First-principles data

BaMg2Sn2 (100) surface (space group No. 129), thickness t = 9.7 Å by PBEsol → calculated band gap 0.00 eV